{"formula": "layer of O atoms adsorbed on the (110) surface of CoSi₂ terminated by Co and Si", "case": "θ_O = 4.9 atoms/nm²", "xc": "RPBE on rescaled rev-vdW-DF2 geometries", "remark": "the same calculation in rev-vdW-DF2 missed its lab check on pure metals", "mean adsorption energy per O atom, O taken from gaseous H₂O minus H₂, negative if exothermic [eV]": -0.90}
{"formula": "chemisorbed atomic O layer on the Pt(111) surface", "case": "θ_O = 10.6 atoms/nm²", "xc": "rev-vdW-DF2", "remark": "this method missed its lab check on pure metals; the layer reconstructs the surface, and other reconstructions may be lower", "mean adsorption energy per O atom, O taken from gaseous H₂O minus H₂, negative if exothermic [eV]": 1.51}